First-principles data

ordered Na0.5Li0.5Mg2Al5Te10 [I-4] by HSE06 hybrid DFT => calculated band gap with spin-orbit coupling 2.66 eV
CaUZr22O24N16 [Pm] by r2SCANh => calculated band gap with spin-orbit coupling 2.87 eV, energy above competing phases 35 meV/atom
PdGe15O32 [C2] by r2SCANh => calculated band gap with spin-orbit coupling 3.34 eV, density 6.49 g/cm³, energy above competing phases 41 meV/atom
gold aluminum tin telluride AuAl31Sn16Te16 [P2] by HSEsol => calculated band gap with spin-orbit coupling 0.54 eV, density 4.38 g/cm³, energy above competing phases 107 meV/atom